First-principles data

Compound, Symmetry, Theory, Result
PdAg2Cl6, Pnnm, r2SCAN, volumetric mass density 4.29 g/cm3; E_hull (compound itself excluded from the hull) -26 meV per atom; cohesive energy Ec 2.59 eV per atom
MgAl2GeO6, R3, HSE06, calculated minimum direct band gap 6.48 eV
Cr2ZnO2Cl4, C2/m, r²SCAN+rVV10, calculated E_gap 1.6 eV
GaMn2Sc, Pmmn, r2SCAN, ΔHf -0.2 eV per atom
TaOF3, P212121, r²SCAN+rVV10, volumetric mass density 5.81 g/cm3; E_hull (compound itself excluded from the hull) 125 meV per atom; cohesive energy Ec 6.09 eV per atom
Ga3O7P, R3m, HSE06, calculated minimum direct band gap 5.43 eV
Be3Co4P, P1, r2SCAN, ΔHf -0.2 eV per atom
CuNa2N, Pbcm, HSE06, atomic volume 15 Å³ per atom